[transition-state theory on optB88-vdW//r2SCAN+rVV10] clean (001) surface of C54-TiSi2, reaction Hf(NMe2)4 → C8H23HfN4* + H* (by C-H scission; Hf(NMe2)4 = tetrakis(dimethylamido)hafnium) at a full inhibitor layer of pyridine (bound by pyridine → C5H4N* + H*; 3.8 per nm²), 1.57 nm² periodic slab, gas held at 10 Pa (remark: not checked against measurements; the slab has a lower form; with estimated vibrations): log10 of the rate constant of the reaction from the adsorbed state in s⁻¹ (250 °C) = -13.5, log10 of the reverse rate constant in s⁻¹ (250 °C) = 4.9, log10 of the reaction probability per collision (250 °C) = -24.7
[transition-state theory on optB88-vdW//r2SCAN+rVV10] bare Cu(111) surface, reaction Ru(PhEt)(Et-chd) → Ru(PhEt)* + Et-chd* (Ru(PhEt)(Et-chd) = (1-ethyl-1,4-cyclohexadiene)(ethylbenzene)ruthenium) at a full inhibitor layer of butanethiol (bound by BuSH → C4H9S* + ½ H2; 6.1 per nm²), 1.48 nm² periodic slab, gas held at 10 Pa (remark: not checked against measurements; a structure isn't fully relaxed; a surface atom is drawn up, over an unknown barrier; from a constrained structure, not a true saddle; its electronic state is in doubt; with estimated vibrations): log10 of the rate constant of the reaction from the adsorbed state in s⁻¹ (250 °C) = -26.2
[transition-state theory on rev-vdW-DF2//r2SCAN+rVV10] NH2/H-terminated Si(100)-(2×1) (one of each per dimer, all NH2 on the same side of the dimer row), reaction N-H* + MoO2Cl2 → N-MoOCl2(OH)*, 1.18 nm² periodic slab, gas held at 10 Pa (remark: this method missed its lab check on sticking probabilities; a spin crossing wasn't calculated; other bonds change too; the saddle may be that of another motion): log10 of the rate constant of the reaction from the adsorbed state in s⁻¹ (250 °C) = 8.0
[transition-state theory on HSE06-D3(BJ)//r2SCAN+rVV10] amorphous HfO2 surface with 6.7 F atoms per nm², reaction [C2H6N]* + MoO2Cl2 → Cl* + [C2H6N]MoO2Cl at a full inhibitor layer of (dimethylamino)trimethylsilane (bound by SiMe3(NMe2) + F* → C2H6N* + SiC3H9F; 2.5 per nm²), less one molecule per cell,, 1.19 nm² periodic slab, gas held at 10 Pa (remark: not checked against measurements; one patch of a glass that a learned potential made; the slab has a lower form; with estimated vibrations): log10 of the rate constant of the reaction from the adsorbed state in s⁻¹ (400 °C) = -3.7
[transition-state theory on HSE06-D3(BJ)//r2SCAN+rVV10] a-SiO2 (4.1 OH/nm²) bearing O-Co(C5H5)* formed by O-H* + Cp2Co → O-Co(C5H5)* + CpH, reaction Co(C5H5)* + H2 → CoH(C5H5)* + H* (with that H on an atom that held the fragment), 1.45 nm² periodic slab, gas held at 10 Pa (remark: not checked against measurements; a spin crossing wasn't calculated; an unconfirmed saddle; one patch of a glass that a learned potential made; the precursor's own reaction is doubtful; the slab has a lower form; with estimated vibrations): log10 of the rate constant of the reaction from the adsorbed state in s⁻¹ (250 °C) = 2.8
[transition-state theory on rev-vdW-DF2//r2SCAN+rVV10] bare W(110) surface, reaction Mo(C6H6)2 → C12H11Mo* + H* (by C-H scission) at a full inhibitor layer of acetylacetone (enol) (bound by Hacac → C5H7O2* + ½ H2; 2.7 per nm²), 1.48 nm² periodic slab, gas held at 10 Pa (remark: not checked against measurements; an unconfirmed saddle; the top may be a constrained point on the way into the layer; with estimated vibrations): log10 of the rate constant of the reaction from the adsorbed state in s⁻¹ (250 °C) = -15.8
[transition-state theory on ωB97M-V//r2SCAN+rVV10] Si0.5Ge0.5(100)-(2×1) slab with one Cl adsorbed on each atom of the surface dimers, reaction PH2(tBu) → PH(tBu)* + H* (PH2(tBu) = (tert-butyl)phosphine), 1.22 nm² periodic slab, gas held at 10 Pa (remark: r2SCAN+rVV10 missed its lab check on sticking probabilities; a lower, reacted state exists; one random arrangement of the alloy; with estimated vibrations): log10 of the rate constant of the reaction from the adsorbed state in s⁻¹ (250 °C) = 0.8
[transition-state theory on ωB97M-V//r2SCAN+rVV10] β-Si3N4(0001) with 6.0 OH and 6.0 NH per nm², carrying the product of Mo(cht)(CO)3 → Mo(cht)(CO)2* + CO, reaction Mo(cht)(CO)2* + H2 → Mo(cht)(CO)(H2)* + CO, 1.50 nm² cell, gas at 10 Pa (remark: not checked against measurements; a lower path may exist; the precursor's own reaction is doubtful; the slab has a lower form): log10 of the rate constant of the reaction from the adsorbed state in s⁻¹ (250 °C) = -3.3